formula; system; method; remark; thermochemical threshold Eth(0 K) [eV]
reaction VO(g) + e⁻ → V⁺(g) + O⁻(g) + e⁻; -; PBE0-D3(BJ)//ωB97X-D3(BJ); not checked against measurements; 11.59
gas-phase ion-pair formation e⁻ + Ni(CO)(PMe3) → Ni(CO)⁻ + PMe3⁺ + e⁻; -; PBE0-D3(BJ)//ωB97X-D3(BJ); not checked against measurements; 8.93
the gas-phase dissociative ionization e⁻ + In(MeCp)Me → In(MeCp)⁺ + CH3 + 2 e⁻; -; r²SCAN-D4//ωB97X-D3(BJ); "not checked against measurements; a structure keeps a stray imaginary mode"; 7.69
dissociation of an isolated WF5Cl molecule into WF4Cl and F⁻ upon capture of a free electron; -; PBE0-D3(BJ)//ωB97X-D3(BJ); not checked against measurements; 1.37
reaction Hf(SiH3)4(g) + e⁻ → Hf(SiH3)3(g) + SiH3⁻(g); -; r²SCAN-D4//ωB97X-D3(BJ); not checked against measurements; 1.21
gas-phase dissociative electron attachment e⁻ + Ta(NMe2)2 → Ta(NMe2)⁻ + NMe2; -; PBE0-D3(BJ)//ωB97X-D3(BJ); not checked against measurements; 3.57
gas-phase ion-pair formation e⁻ + C3H8 → nPr⁺ (rearranged) + H⁻ + e⁻; parent molecule: propane; CCSD(T)//ωB97X-D3(BJ); not checked against measurements; 10.85
dipolar dissociation (DD) channel e⁻ + ZrF4(NH3) → F⁻ + [ZrF3(NH3)]⁺ + e⁻ (gas phase); -; r²SCAN-D4//ωB97X-D3(BJ); not checked against measurements; 9.44
gas-phase dissociative electron attachment e⁻ + AlCl2(NMe2) → AlCl(NMe2) + Cl⁻; -; ωB97M-V//ωB97X-D3(BJ); not checked against measurements; 1.61
the gas-phase dissociative ionization e⁻ + PH2(NCO) → PH2 + NCO⁺ + 2 e⁻; -; ωB97M-V//ωB97X-D3(BJ); not checked against measurements; 15.26
gas-phase EI fragmentation Ti(SiH3)4 + e⁻ → [Ti(SiH3)3]⁺ (rearrangement ion) + SiH3 + 2e⁻; -; PBE0-D3(BJ)//ωB97X-D3(BJ); not checked against measurements; 7.11
dissociative electron capture by gaseous (CF3)2C=CH2 to yield (CF3)2CCH and H⁻; parent molecule: hexafluoroisobutene; CCSD(T)//ωB97X-D3(BJ); not checked against measurements; 4.14
the gas-phase ion-pair formation e⁻ + Si(NMe2)2(OH) → Si(NMe2)2⁺ + OH⁻ + e⁻; -; r²SCAN-D4//ωB97X-D3(BJ); not checked against measurements; 9.22
dissociation of an isolated H2O2 molecule into HO2 and H⁻ upon capture of a free electron; parent molecule: hydrogen peroxide; PBE0-D3(BJ)//ωB97X-D3(BJ); not checked against measurements; 2.82
AlH2(NH3) + H⁺ + 2e⁻ channel in the electron ionization of gas-phase AlH3(NH3); -; PBE0-D3(BJ)//ωB97X-D3(BJ); not checked against measurements; 17.16
dipolar dissociation (DD) channel e⁻ + GeH2(CF3) → H⁻ + [GeH(CF3)]⁺ + e⁻ (gas phase); -; CCSD(T)//ωB97X-D3(BJ); not checked against measurements; 11.16